We ran r²SCAN on CaMg5S6 (space group C2/m) and found that its ΔE_hull is 22 meV atom⁻¹, its E_coh is 4.15 eV/atom and its ρ is 2.64 g/cm^3.
We ran r²SCAN+rVV10 on InS (space group R3m) and found that its ΔE_hull is 87 meV atom⁻¹, its E_coh is 3.48 eV/atom and its ρ is 5.24 g/cm^3. Experimentally, InS (Pnnm) has a density of 5.18 g/cm³.